First-principles data

Crystal & Symmetry & Functional & Result \\
\hline
AgCoS$_{2}$ & R-3m, #166 & r2SCAN & most intense Raman peak 287 cm⁻¹; Raman peak area percent (strongest line) 100; scattering efficiency of the strongest Raman line 7400 ×10⁻⁹ per cm per sr; total Raman scattering efficiency 7400 ×10⁻⁹ per cm per sr; orientationally averaged clamped-ion permittivity 12.69 \\
Li$_{2}$ZnSnS$_{4}$ & Pc, #7 & r2SCAN & c$_{v}$ at 298 K 0.537 kJ/(kg K) \\